Calculated properties

Crystal	Space group	Case	Method	Remark	Result
GeSSe	-	freestanding sheet	revPBE+D3(BJ)	-	ionization energy 5.49 eV
Y3CF5	P-62m	at 2 GPa	GLLB-SC	doubtful	hole effective mass (harmonic mean over directions) 0.779 m₀